Calculated properties

Crystal; Symmetry; Theory; Result
Fe3 Sn1; Pm3̄m; r2SCAN meta-GGA; "⟨q_Bader⟩(Fe) 0.06 e; ⟨q_Bader⟩(Sn) -0.17 e"
Co1 Pt2; Pnma; r2SCAN meta-GGA; "⟨q_Bader⟩(Co) 0.66 e; ⟨q_Bader⟩(Pt) -0.33 e"
Cs2KSbCl6; P21/c; r²SCAN+rVV10; "⟨q_Bader⟩(Cs) 0.88 e; ⟨q_Bader⟩(K) 0.85 e; ⟨q_Bader⟩(Sb) 1.72 e; ⟨q_Bader⟩(Cl) -0.72 e"
O2 P2 S6 Sr3; P3̄m1; r2SCAN meta-GGA; "⟨q_Bader⟩(Sr) 1.62 e; ⟨q_Bader⟩(P) 2.39 e; ⟨q_Bader⟩(O) -1.56 e; ⟨q_Bader⟩(S) -1.09 e"